First-principles data

PBEsol gives the PbCdSnTe3 (100) surface (Imm2) (8.8 Å thick film) a surface energy of 0.3 J/m². rVV10 gives an I-on-Te substitution (site 3 of 6) in BiInSb2Te6 (Cm) (on 1 of 18 sublattice sites) a substitution energy of -0.4 eV. r2SCAN predicts that a neutral Mo vacancy in Fr2MoCl6 (Fm-3m) (36-atom cell) has a density of states within about 0.4 eV of the Fermi level of 0.728 states/eV per atom, a spin polarisation near the Fermi level of 65.75 %, a net spin moment of the cell of 2 μB and a largest spin moment on one atom of 0.844 μB. vdW-DF3-opt2 predicts that a Ni-on-Pd substitution in Ba8Pd3Cu (R-3m) (on 1 of 6 sublattice sites) has a density of states within about 0.4 eV of the Fermi level of 0.779 states/eV per atom. HSE06 predicts that a neutral missing O atom (site 1 of 4) in Cd3Sn3WO12 (R3) (38-atom supercell, elemental reference states) has a formation energy of 2.5 eV. HSE06 predicts that Li substituting for Mg (site 1 of 3) in Mg3Cd3S4Te2 (Cm) (1 in 9) has a calculated widest gap near the Fermi level of 1.621 eV and a calculated gap between filled and empty levels of 0.000 eV. r2SCAN predicts that Au3In3Sb (R-3) has a volume of 25 Å³ per atom. r2SCAN gives Ba2FeO2F2 (I4/mmm) a lattice constant a of 4.017 Å, a lattice constant c of 14.16 Å, a density of 5.820 g/cm³, a mean distance to the nearest neighbour of 2.361 Å and a mean distance from Fe to its 4 nearest neighbours of 2.009 Å. HSE06 predicts that a neutral missing S atom (next to 4 Cd and 2 Mg) in Mg2Cd2S3Te (Cmmm) (32-atom supercell, elemental reference states) (remark: doubtful: it includes the strain energy of another functional's geometry) has a formation energy of 2.7 eV. r2SCAN gives MnFe2Al (I4/mmm) a largest spin moment on one atom of 2.605 μB. r2SCAN predicts that the (110) surface of IrCoAl2 (P4/mmm) (8.3 Å film) has a work function of 5.0 eV. r2SCAN predicts that ScAgZnAl (F-43m) has a formation energy of -0.3 eV per atom.